formula, symmetry, case, functional, remark, substitution energy [eV]
InIr4Ca2Ge3, C222, "Co_{Ir} (site 1 of 3), 1 in 12", SevenNet-l3i5 (machine-learned potential), -, 0.59
In3AlPAs3, Pm, "Cd substituting for Al, 1 in 4", DFT-r2SCAN, -, 1.36
hcp Ag, -, "Fe_{Ag}, 1 in 36", DFT-r2SCAN, doubtful, 1.32
Ni2MoSi3, R3m, "W_{Mo}, 1 in 4", DFT-HSE06, doubtful: it includes the strain energy of another functional's geometry, 0.38
Sn2Zn2NaK3, Pm, "Cs_{K} (site 3 of 3), 1 in 12", DFT-r2SCAN, -, 0.06
Zr2HfPb3O9, P3m1, "Sn_{Pb} (site 3 of 3), 1 in 9", DFT-HSE06, -, 0.14
Ni2Ge, P-62m, "As_{Ge} (site 1 of 2), 1 in 9", DFT-r2SCAN, -, -0.01
β-V2O5, -, "Ge_{O} (site 5 of 5), 1 in 20", DFT-r2SCAN, doubtful: it includes the strain energy of another functional's geometry, 3.36
Na2AgP, Cmcm, "Ca substituting for Na, 1 in 16", r²SCAN+rVV10, -, -0.51
NbKO3, Pm, "As_{Nb}, 1 in 8", optB88-vdW, doubtful: it includes the strain energy of another functional's geometry, 6.90
Sc5SiS5, C2/m, "Hf_{Sc} (site 1 of 3), 1 in 20", rMS-RPBEl, doubtful: it includes the strain energy of another functional's geometry, 0.85
Pt4TiSe5Te5, P3m1, "S_{Te} (site 2 of 5), 1 in 15", MACE-MPA-0 (machine-learned potential), doubtful: it includes the strain energy of another functional's geometry, 0.04
Zn3Au4Y, R-3m, "Zr_{Y}, 1 in 4", DFT-r2SCAN, -, 1.14
Al5Mo, P6_322, "Cu_{Mo}, 1 in 8", DFT-PBEsol, doubtful, 2.01
scheelite-type ZrSiO4, -, "S_{O}, 1 in 16", DFT-HSE06, -, 5.51
Zn2TiO4, P4322, "Te substituting for Zn (6-fold site), 1 in 8", MACE-MPA-0 (machine-learned potential), -, 4.15